Calculated properties

PET-OMat-S (machine-learned potential) gives BeAg2SnTe3S (P1) a bulk modulus of 44 GPa.
DFT-HSE06 predicts that hexagonal BaRh6Si4 (P-6m2, #187) has a bulk modulus of 194 GPa.
PET-MAD-S 1.6 (machine-learned potential) gives orthorhombic In4GaAsSb4 (Imm2, #44) a bulk modulus of 46 GPa.
PET-OMAD-S (machine-learned potential) predicts that tetragonal ScTa8 (I4/mmm, #139) has a bulk modulus of 148 GPa.
PET-OMat-S (machine-learned potential) predicts that VW2GeSi5 (I4mm) has a bulk modulus of 189 GPa.
SevenNet-0 (machine-learned potential) predicts that tetragonal BaSr2CaO4 (P4/mmm, #123) has a bulk modulus of 83 GPa.
SevenNet-0 (machine-learned potential) gives tetragonal Zn2OS (I-42d, #122) a bulk modulus of 82 GPa.
PET-OMAD-S (machine-learned potential) predicts that orthorhombic Mg5TiIr6 (Immm, #71) has a bulk modulus of 164 GPa.
DFT-PBEsol predicts that tetragonal Ti2Ag3 (P4/nmm, #129) has a bulk modulus of 134 GPa.
PET-OMat-S (machine-learned potential) gives trigonal Rb2AgCoCl6 (P-3m1, #164) a bulk modulus of 10 GPa.
DFT-PBEsol predicts that tetragonal Pd5Au2Sb (I4/mmm, #139) has a bulk modulus of 185 GPa.
DFT-r2SCAN predicts that V6RhNi (Pm-3) has a bulk modulus of 223 GPa.
DFT-r2SCAN predicts that LiAgAl2S4 (I-4) has a bulk modulus of 58 GPa.
DFT-r2SCAN predicts that monoclinic Ta2MoWSi2C6 (Cm, #8) has a bulk modulus of 223 GPa.
DFT-PBEsol gives monoclinic Sr2Sc2O5 (C2/m, #12) a bulk modulus of 86 GPa.
MACE-MPA-0 (machine-learned potential) predicts that monoclinic Mn2SbVO6 (P21/c, #14) (remark: not the ground state) has a bulk modulus of 170 GPa.
rVV10 predicts that monoclinic WMo2ReSe8 (Pm, #6) has a bulk modulus of 41 GPa.
PET-OMat-S (machine-learned potential) gives cubic CrMnRuSb (F-43m, #216) a bulk modulus of 126 GPa.
SevenNet-0 (machine-learned potential) gives monoclinic Mg11YCu (C2/m, #12) a bulk modulus of 40 GPa.
PET-OMAD-S (machine-learned potential) predicts that Pd4Ag2Au (C2) has a bulk modulus of 160 GPa.
MACE-MPA-0 (machine-learned potential) predicts that trigonal Ni9HfTi8 (P31m, #157) has a bulk modulus of 135 GPa.
SevenNet-0 (machine-learned potential) gives orthorhombic ordered GaP0.2As0.8 (Imm2, #44) a bulk modulus of 62 GPa.
SevenNet-l3i5 (machine-learned potential) gives tetragonal Hf4CrN4 (I4/m, #87) a bulk modulus of 188 GPa.
DFT-r2SCAN predicts that tetragonal Ni6GeTe2 (I4mm, #107) has a bulk modulus of 124 GPa.
DFT-PBEsol predicts that tetragonal CrCoIr2 (P4/mmm, #123) has a bulk modulus of 314 GPa.
MACE-MPA-0 (machine-learned potential) predicts that Na2TaVSe4 (P-6m2) has a bulk modulus of 54 GPa.
r2SCAN+D3(BJ) gives HfTiNbTe6 (Cm) a bulk modulus of 29 GPa.
DFT-PBEsol gives trigonal Mg2Pd3Sb (P-3m1, #164) a bulk modulus of 117 GPa.
DFT-PBEsol gives NaCl-type barium telluride a bulk modulus of 32 GPa. When it is measured, the bulk modulus is 35.8 GPa.
SG4 gives Rb3TcO4 (I-42m) a bulk modulus of 27 GPa.
PET-OMat-S (machine-learned potential) predicts that tetragonal BeAg2SiSe4 (I-4, #82) has a bulk modulus of 56 GPa.
MACE-MPA-0 (machine-learned potential) predicts that monoclinic Sc5SbSe5 (C2/m, #12) has a bulk modulus of 58 GPa.